First-principles data

HSE06 hybrid DFT predicts that Ga4 P3 Sb1 (space group P-43m, cubic) has a calculated Eg (direct) of 1.111 eV.
AM05 gives In1 O3 Sc1 (space group R3c, rhombohedral) a calculated Eg (direct) of 2.847 eV.
PBE0@PBE predicts that Ga1 In1 Te2 (space group P-6m2, hexagonal) has a calculated Eg (direct) of 1.470 eV.
DFT (PBEsol) predicts that an isolated sheet of In1 Sb1 Se2 Te1 has a calculated Eg (direct) of 1.132 eV.